First-principles data

HSEsol run on ScAlO3 (I4/mcm) finished: calculated band gap = 4.45 eV
DFT (PBEsol) run on RuMo3Si8 (Cmmm), with the lattice vectors of RuCo3Si8 finished: mean distance to the nearest neighbour = 2.314 Å, mean distance from the Mo site to its 8 nearest neighbours = 2.354 Å
MACE-MPA-0 (machine-learned potential) run on FeCo3 (P4/mmm), biaxial ε∥ = +1%, (001) plane (remark: doubtful: it relaxed to a cell whose proportions differ from the given one's by over 8%) finished: energy relative to the unstrained cell = 0.488 meV/atom, mean in-plane stress, positive in tension = 0.650 GPa
r2SCAN+D3(BJ) run on YSc2InN4 (P2/m), +4.5% [100]/[010] shear strain finished: energy relative to the unstrained cell = 10.84 meV/atom, shear stress = 6.227 GPa
DFT (PBEsol) run on ZrGeO4 (P-4m2) finished: electron effective mass = 0.23 m_e
r2SCAN meta-GGA run on ZnGeCSe (I2_12_12_1) finished: electron effective mass = 0.33 m_e
DFT (PBE) run on Ga5AlSb6 (P3m1), at 4.5 GPa finished: hole mass (harmonic mean over directions) = 0.065 m_e
DFT-LDA run on ZnSiN2 (P2_1/c), biaxial ε∥ = -1%, (001) plane finished: electron effective mass = 0.39 m_e